First-principles data

Calculations on rhombohedral HfCrC₂ in R-3m with PBE yield a density of electronic states g(E) within roughly 0.2 eV on either side of the Fermi level of 0.631 states/eV per atom, a mean Fermi velocity ⟨v_F⟩ of 2.905 10⁵ m/s, a near-E_F spin polarization of 58.33 %, a highest spin moment of any atom of 1.703 μB, a Drude ħω_p (rms average over x, y and z) of 4.464 eV and an in-plane Drude plasma frequency of 4.367 eV.